Computed values

r²SCAN+rVV10 predicts that the etch step (*Ge)(*GeH)2Ge(OH) + H2O(g) → (*GeH)2Ge(OH)2 + *GeH (H2O breaking the Ge-Ge back bond) on Ge(110) surface with each topmost Ge atom bonded to one H atom (simulation cell of 1.36 nm²) (remark: the saddle covers only part of the step) has a Ge-O distance at the transition state (a bond that the reaction forms) of 1.92 Å, a Ge-H distance at the transition state (a bond that the reaction forms) of 1.83 Å, a scissile O–H bond length in the transition structure of 1.21 Å, a scissile Ge–Ge bond length in the transition-state geometry of 3.78 Å and a lower limit for the imaginary reaction-coordinate frequency of the activated complex of 691 cm^-1.